DFT results

With HSE06 on r2SCAN+rVV10 geometries, we obtain for a free-standing ZrO2 slab (parent phase: tetragonal P42/nmc, orientation: (110), cation layers: 3) (Miller indices referred to a 3.6 × 3.6 × 5.2 Å cell, clean surface) (remark: not checked against measurements) a bulk energy difference ΔE, parent phase minus monoclinic (P21/c) phase of 95.3 meV per cation. With LDA on r2SCAN+rVV10 geometries, we obtain for a free-standing Hf0.5Zr0.5O2 slab (parent phase: tetragonal P42/nmc, orientation: (001), cation layers: 6) (Miller indices referred to a 3.6 × 3.6 × 5.2 Å cell, alternating Hf and Zr planes, 1 O each replaced by 2 Cl per surface per 26 Å² cell) (remark: not checked against measurements) a bulk energy difference ΔE, parent phase minus monoclinic (P21/c) phase of 84.5 meV per cation. With PBEsol on r2SCAN+rVV10 geometries, we obtain for a freestanding HfO2 membrane with (101) faces and 12 cation layers, derived from the polar oIII polymorph (Pca2_1) (bare slab, polar direction along c) (remark: not checked against measurements) a bulk energy difference ΔE, parent phase minus monoclinic (P21/c) phase of 60.0 meV per cation.